First-principles data

Q: What does PBEsol give for Si: the Si(001) surface with 1 Al and 3 H added, structure 09fb4e?
A: The energy relative to the initial configuration is -1.48 eV.

Task: estimate the r2SCAN result for MgAl2S4 (magnesium thioaluminate) in P21/m.
Answer: E_form -1.34 eV/atom

Task: estimate the r²SCAN+rVV10 result for the (101) surface of ZrAsS in P4/nmm.
Answer: surface energy γ 0.86 J/m^2

Task: estimate the r²SCAN+rVV10 result for the (110) surface of Au2HfAl in Fm-3m.
Answer: surface energy γ 1.66 J/m^2

Task: estimate the r2SCAN result for SrRh2 in P63/mmc.
Answer: E_form -0.27 eV/atom

Q: What does r²SCAN+rVV10 give for TbScCl6 in P42nm?
A: The volume is 26.8 Å3/atom.

Task: estimate the vdW-DF-cx result for BaCCl in C2/m.
Answer: calculated density 3.83 g/cm3 and signed distance to the hull of all other phases (positive above) 95 meV/atom

Task: estimate the r²SCAN+rVV10 result for BaHg2CdS4 in I222.
Answer: signed distance to the hull of all other phases (positive above) 8 meV/atom

Task: estimate the PBE result for 2 nm of TiN with Σ5(210) boundaries lined with Al and S.
Answer: energy of solution of a Cu atom 0.955 eV, energy barrier for Cu migration 0.895 eV and grain boundary energy -0.677 J/m^2

Task: estimate the r²SCAN+rVV10 result for CaZn2As2 in P-3m1.
Answer: E_form -0.80 eV/atom

Q: What does r2SCAN give for Mo3Be in Pm-3n?
A: The E_form is 0.00 eV/atom.

Task: estimate the PBEsol result for TiN: the TiN(001) surface with 2 Al added and 1 N removed, structure eafd1e.
Answer: energy relative to the initial configuration 0.56 eV

Q: What does r2SCAN give for KNa2Sb in Fm-3m?
A: The net magnetic moment μ is 0.00 μ_B/atom.

Q: What does r2SCAN give for LuCuGa3 in I-4m2?
A: The calculated density is 8.74 g/cm3, the signed distance to the hull of all other phases (positive above) is 13 meV/atom, the cohesive energy is 3.78 eV/atom and the DOS at E_F is 0.17 per eV per atom.

Task: estimate the PET-MAD, by classical dynamics result for Cs2ZrF6 in P-3m1 (element: F, temperature: 800, vacancies: 0) (remark: an upper limit).
Answer: log10 of the F tracer diffusivity (or its upper bound) at 800 K in the defect-free crystal from universal MLIP molecular dynamics -8.34 cm²/s and universal-MLIP MD log₁₀(σ) for F ion conduction in the defect-free lattice at T = 800 K (value or upper bound) -3.49 S/cm

Q: What does r²SCAN+rVV10 give for Sc3Hf5Sb4 in Amm2?
A: The net magnetic moment μ is 0.00 μ_B/atom.

Task: estimate the r2SCAN result for the (001) surface of BaRe2Si2 in I4/mmm.
Answer: E_vac − E_F 1.13 eV

Q: What does r2SCAN give for LaMgSi in I4/mmm?
A: The net magnetic moment μ is 0.00 μ_B/atom.

Task: estimate the DD-RSH-CAM, with the vacuum from r²SCAN+rVV10 result for the (100) surface of LiSb3O8 in Cmmm.
Answer: IP (DD-RSH-CAM) 10.04 eV and EA (DD-RSH-CAM) 5.85 eV

Task: estimate the r2SCAN result for ZrPt5Ga2 in I4/mmm.
Answer: calculated density 16.20 g/cm3, signed distance to the hull of all other phases (positive above) 62 meV/atom, cohesive energy 5.82 eV/atom and DOS at E_F 0.15 per eV per atom

Task: estimate the r2SCAN result for TlHf5N4 in R-3m.
Answer: E_form -1.51 eV/atom

Q: What does RPBE give for Rh3Ru on Ir(111) with an applied strain of +2%?
A: The ε_d is -1.75 eV, the minimum energy change for swapping with a second-layer atom is -0.35 eV and the OH adsorption energy relative to the scaling line is -0.09 eV.

Q: What does r2SCAN give for Ca3IrO in Pm-3m?
A: The E_form is -1.34 eV/atom.

Task: estimate the r2SCAN result for the (10-10) surface of SrIr3B2 in P6/mmm.
Answer: surface energy γ 2.18 J/m^2